## hexagonal La2O3 [P-3m1], Pr on La's site, in the growth that favours it most
r2SCAN with HSE06 band edges results
remark: further charges may be stable
defect formation energy E^f for a mid-gap Fermi level: -0.01 eV